Computed values

We ran r2SCAN+rVV10 on InSnICl2 [P1, No. 1] and found that its m*_DOS,h is 1.1 m_0, its effective density of states at the valence band edge at 300 K is 2.8e+19 cm^-3 and its energy offset between the first and second valence bands is 1.11 eV. When SrMg2In9 [P4/mmm, No. 123] is calculated with r2SCAN meta-GGA, the In 5s orbital occupancy per atom is 1.3, the occupied In 5s band centre relative to EF is -4.97 eV, the In 5p orbital occupancy per atom is 2.1 and the occupied In 5p band centre relative to EF is -3.11 eV. We ran r2SCAN meta-GGA on Ta3W3B4 [Amm2, No. 38] and found that its 44 component of the elastic stiffness tensor in Voigt notation is 245 GPa, its 55 component of the elastic stiffness tensor in Voigt notation is 245 GPa and its 66 component of the elastic stiffness tensor in Voigt notation is 238 GPa. We ran r2SCAN+rVV10 shifted to the HSE06 gap on SrPbSn2Br8 [P2/m] and found that its refractive index n (λ → ∞) is 2.14, its high-frequency dielectric constant ε∞ is 4.57, its index of refraction n for 589 nm light is 2.26, its birefringence Δn at long wavelengths is 0.036, its birefringence Δn at 589 nm is 0.049 and its Abbe number is 11. When Gd2PuO6 [P-3m1, No. 164] is calculated with r2SCAN meta-GGA, the closest Pu–O contact distance is 1.94 Å and the closest Gd–O contact distance is 2.31 Å. We ran r2SCAN meta-GGA on Ti2VB2 [Immm, No. 71] and found that its Im ε_inter at ħω = 0.5 eV is 56, its Im ε_inter at ħω = 0.75 eV is 53, its Im ε_inter at ħω = 1 eV is 35, its Im ε_inter at ħω = 1.25 eV is 25, its Im ε_inter at ħω = 1.5 eV is 21 and its Im ε_inter at ħω = 2 eV is 20. We ran r2SCAN meta-GGA on Sr4Ca3Sn3N2 [Cmmm, No. 65] and found that its position of the reflectivity dip is 690 nm and its R at the reflectance dip is 36 %. We ran r2SCAN meta-GGA on LaHfPd6 [P4/mmm, No. 123] and found that its Im ε_inter at ħω = 3 eV is 20 and its Im ε_inter at ħω = 5 eV is 10. We ran r2SCAN meta-GGA on SrHBr [P4/nmm, No. 129] and found that its energy offset between the first and second valence bands is 0.24 eV. We ran r2SCAN meta-GGA on MnNi2Zn2 [C2/m, No. 12] and found that its ρλ along the worst axis is 10.6 ×10⁻¹⁶ Ω m² and its spin polarisation of the current is 57 %. When NbSbO5 [C2/c, No. 15] is calculated with r2SCAN meta-GGA, the electron effective mass is 0.76 m_0. When Ni4RuGa5 [P4/mmm, No. 123] is calculated with r2SCAN meta-GGA, the colour parameter L* is 74, the CIE 1976 a* coordinate is -1, the yellowness (b*) is 10 and the CIE 1976 a,b chroma is 10.